GGA-PBEsol gives a neutral C interstitial in monoclinic SnPtTe4 (space group P2/m, No. 10) (24-atom cell, from the pure elements) a formation energy of 3.81 eV.
GGA-PBEsol gives a neutral vacancy on the K sublattice in orthorhombic potassium niobate (space group Amm2, No. 38) (30-atom cell, from the pure elements) (remark: doubtful: it includes the strain energy of another functional's geometry) a formation energy of 4.61 eV.
PET-OMat-S (machine-learned potential) gives a neutral vacancy on the In sublattice in orthorhombic ordered In0.25Al0.75Sb (space group Amm2, No. 38) (32-atom cell, from the pure elements) a formation energy of 2.21 eV.
r²SCAN predicts that a neutral vacancy on the Zr sublattice in rhombohedral Hf2Zr2CN3 (space group R-3m, No. 166) (32-atom cell, from the pure elements) (remark: doubtful) has a formation energy of 2.95 eV.
DFT-LDA gives a neutral native Bi interstitial in trigonal GeBiSb3Te7 (space group P3m1, No. 156) (36-atom cell, from the pure elements) (remark: doubtful: it includes the strain energy of another functional's geometry) a formation energy of 1.87 eV.
PET-OMat-S+D3(BJ) (machine-learned potential) gives a neutral Te-on-In antisite in InGa3Te4 (space group P3m1) (32-atom cell, from the pure elements) a formation energy of 1.63 eV.
r²SCAN gives a neutral vacancy on the Te sublattice in monoclinic Cs2MnTe2 (space group C2/c, No. 15) (30-atom cell, from the pure elements) a formation energy of 3.82 eV.
PET-OMat-S (machine-learned potential) predicts that a neutral H interstitial in rhombohedral ordered Sc0.5In0.5N (space group R-3m, No. 166) (under -2% of biaxial strain in the (0001) plane ({111} on the underlying cubic axes), 28-atom cell, from the pure elements) has a formation energy of 1.63 eV.